ωB97X-D3(BJ) gives the abstraction reaction Ti(CH3)Cl3 + SiCl3 → Ti(CH3)Cl2 + SiCl4 in the gas phase a Ti Hirshfeld charge (first product) of 0.52 e, a Si-Cl distance (new bond, second product) of 2.02 Å, a Mayer's bond order for the new silicon-chlorine bond in the second-listed product of 1.25 and a Si Hirshfeld charge (product 2) of 0.34 e.
r²SCAN molecular dynamics gives a lattice O atom given an initial recoil energy in disilicon dinitride oxide (Si2N2O) (sinoite structure, axes c < b < a, bonded to 2 Si, 200-atom cell at 0 K, kicked along [-0.39 1 -0.21], 48° from pointing at a bonded neighbour, on a line that passes 0.6 Å from the N atom 2.6 Å ahead, one trajectory after a recoil of 22.6 eV) a primary knock-on atom (PKA) kinetic energy E_k at a simulation time of 27.6 fs of 5.68 eV, a primary knock-on atom (PKA) kinetic energy E_k at a simulation time of 41.95 fs of 1.99 eV, a primary knock-on atom (PKA) kinetic energy E_k at a simulation time of 63.44 fs of 0.59 eV, a primary knock-on atom (PKA) kinetic energy E_k at a simulation time of 92.28 fs of 0.30 eV, a primary knock-on atom (PKA) kinetic energy E_k at a simulation time of 138.72 fs of 0.25 eV and a primary knock-on atom (PKA) kinetic energy E_k at a simulation time of 210.78 fs of 0.03 eV.
optB88-vdW//rev-vdW-DF2 gives CH3CHCH2* on Si/Ti-terminated Ti5Si3(0001) (remark: the same calculation in rev-vdW-DF2 missed its lab check; the program warned about an electronic state) an adsorbate binding energy (negative = attractive) of -1.81 eV and a ΔE_form (ref. CH4(g) and H2(g)) of 0.99 eV.
RPBE//rev-vdW-DF2 predicts that H loss from cyclo[C(CH2)CHCHCHCH]* to the surface, giving cyclo[C(CH)CHCHCHCH]* + H*, on Ir(100) (remark: not checked against measurements) has a reaction energy at infinite separation of the adsorbed species of 0.24 eV.
r²SCAN predicts that the point defect Ni_La in hexagonal lanthanum(III) oxide in P-3m1 (net spin 2 μB at charge -1 and 1 μB at charge -2, in a metastable form at charge -2) (remark: it has rearranged away from the named sites; one vibration describes it poorly; such values missed their lab check) has a mean number of phonons emitted (Huang–Rhys factor) on relaxing in charge state -1 from the charge -2 geometry of 37, an effective mode energy in charge state -1, one-dimensional -1/-2 configuration coordinate of 29 meV, a mean number of phonons emitted (Huang–Rhys factor) on relaxing in charge state -2 from the charge -1 geometry of 68 and an effective mode energy in charge state -2, one-dimensional -1/-2 configuration coordinate of 18 meV.
r²SCAN+rVV10 gives a single Fe atom adsorbed on monolayer MoTe2 a nearest-neighbour distance to Te at the saddle point for the most facile hop of 2.64 Å, an elevation above the unadsorbed surface's outermost atom at the activated state of the easiest hop of 1.90 Å, a Bader charge at the transition state of the lowest-barrier hop of 0.29 e and an unsigned Hirshfeld spin moment of the adatom in the transition state for the easiest hop of 3.50 Bohr magnetons.
LAK on r²SCAN geometries predicts that a Zn atom (bonded to 4 O at 1.87 to 2.27 Å) in non-crystalline Ga-Zn oxide of metal composition Ga:Zn = 1:5 (defect-free, quenched sample 7) (remark: such values missed their lab check; a learned potential made the glass) has a ⁶⁷Zn quadrupolar coupling constant C_Q of 39.9 MHz.
DD-PBE0 predicts that F on O's site in amorphous In-Ga oxide (In:Ga = 1:5) (at an O site originally bonded to Ga at 1.83 Å, Ga at 1.85 Å, In at 2.13 Å) (remark: a learned potential made the glass; not checked against measurements; one site in one model) has a Fermi level, counted upwards from the conduction band minimum, at which the ion takes two electrons and parts into a neutral O vacancy and a distant ion (charge +1) of -0.17 eV.